Simulation summary

formula  space group  theory  mean Bader effective charge Q$_B$ of Ba [e]  mean Bader effective charge Q$_B$ of Zn [e]  mean Bader effective charge Q$_B$ of Zr [e]  mean Bader effective charge Q$_B$ of S [e]
Ba2ZnZrS5  Cmc21  r2SCAN+rVV10  1.48  0.91  2.21  -1.22